First-principles data

a freestanding HfO2 membrane with (001) faces and 6 cation layers, derived from the polar oIII polymorph (Pca2_1) (biaxially strained by -1.5%, bare surfaces, polar axis [001], surface polarity assigned as cut) was studied in PBEsol on r²SCAN+rVV10 geometries (remark: not checked against measurements; the film left that phase as it relaxed, and what it became depends on the search), where its (E_slab − N·E_bulk)/(2A), with E_bulk at the same strain as the slab equals 1.495 J/m2, its formation energy from unstrained monoclinic (P21/c) bulk equals 479.3 meV per cation and its difference in vacuum energy level, positively poled face minus negatively poled face equals 0.00 eV. a freestanding ZrO2 membrane with (001) faces and 3 cation layers, derived from the polar oIII polymorph (Pca2_1) (bulk P ∥ c, clean slab, +/− faces set by P as cut) was studied in r²SCAN on r²SCAN+rVV10 geometries (remark: not checked against measurements; the film left that phase as it relaxed, and what it became depends on the search), where its slab energy in excess of the bulk crystal divided by the total area of both surfaces equals 1.415 J/m2, its energy with respect to the bulk monoclinic (P21/c) phase equals 835.9 meV per cation and its difference in vacuum energy level, positively poled face minus negatively poled face equals -0.02 eV. Within r²SCAN on r²SCAN+rVV10 geometries, a free-standing (001) film of 6 cation layers cut from polar orthorhombic (Pca21) Hf0.5Zr0.5O2 (polar axis c, Hf and Zr in alternate planes, 1×2 cell, with 1 × (OH⁻ added on the positive face and H⁺ added on the negative face) per 53 Å² cell) (remark: not checked against measurements; includes the effect of the field from its faces' net charge) is found to have a slab energy in excess of the bulk crystal and free H2O at 0 K, divided by the total area of both surfaces of 1.517 J/m2 and an E − E_ref (ref.: bulk monoclinic P21/c with isolated H2O at 0 K) of 472.5 meV per cation.